Calculated properties

Q: What does PBE give for tetragonal ordered Sc$_{0.5}$Al$_{0.5}$N in P$\bar{4}$m2?
A: The hole conductivity effective mass (directional harmonic mean) is 1.959 m0.

Task: estimate the LDA result for ferroelectric NaNO$_{2}$ (-0.5% equibiaxial strain in (010)) (remark: doubtful).
Answer: hole conductivity effective mass (directional harmonic mean) 8.890 m0

Task: estimate the BLYP result for MgCN2 in R-3m.
Answer: hole conductivity effective mass (directional harmonic mean) 1.268 m0

Task: estimate the PBEsol result for m-ZrO$_{2}$ (pressure: 6 GPa) (remark: doubtful).
Answer: hole conductivity effective mass (directional harmonic mean) 1.642 m0

Task: estimate the WC result for LiInO2 in I41/amd (+1% biaxial strain in the (001) plane).
Answer: hole conductivity effective mass (directional harmonic mean) 1.264 m0

Q: What does PBE give for beta-Li$_{3}$Sb (uniaxial strain ∥ [110]: +1.6%, transverse dimensions constant)?
A: The hole conductivity effective mass (directional harmonic mean) is 0.274 m0.

Task: estimate the LDA result for hawleyite (CdS) (pressure: 6 GPa).
Answer: hole conductivity effective mass (directional harmonic mean) 0.262 m0
When CdS (wurtzite, P63mc) at ambient pressure is measured, the hole mass is 0.8 m_e.

Task: estimate the PBEsol result for tetragonal ordered AlP$_{0.75}$As$_{0.25}$ in P$\bar{4}$m2.
Answer: hole conductivity effective mass (directional harmonic mean) 0.317 m0, Hill-averaged shear modulus G$_{H}$ 44.20 GPa, VRH Young's modulus 112.6 GPa, elastic tensor component C$_{11}$ 151.4 GPa and elastic tensor component C$_{12}$ 35.34 GPa